When the (10-10) Cu4LaSc surface (P6/mmm, No. 191) (film thickness 14.6 Å) is calculated with r²SCAN+rVV10, the average DOS within approximately ±0.2 eV of the Fermi level is 0.621 states/eV per atom.